First-principles data

We ran PET-MAD-S 1.6 (machine-learned potential) on FNSiSnSr6 (space group F-43m, no. 216) and found that its shear modulus (Hill average) is 31.51 GPa, its Young's modulus (Hill average) is 75.17 GPa, its elastic constant C11 is 78.32 GPa, its elastic constant C12 is 22.02 GPa, its elastic constant C44 is 33.97 GPa and its Poisson's ratio (Hill average) is 0.193.

We ran DFT (PBEsol) on B4NiPd7 (space group Cm, no. 8) (uniaxial strain ∥ [001]: -1.6%) and found that its theoretical band gap is 0.0 eV.

When In4Cd3 (space group R-3m) (at 1.5 GPa) is calculated with DFT-LDA, the theoretical band gap is 0.0 eV.

We ran r2SCAN meta-GGA on C2Si5Sn3 (space group Cm, no. 8) (uniaxial strain ∥ [010]: +2%) and found that its density of states within about 0.2 eV of the Fermi level is 0.181 states/eV per atom.